Simulation summary

crystal & space group & functional & remark & energy of formation [eV per atom] \\
\hline
Cd2Bi2O7 & Fd-3m & PBE+D3 & doubtful: it includes the strain energy of another functional's geometry & -0.7 \\
YSc₂InN₄ & P2/m & r2SCAN meta-GGA & - & -1.6 \\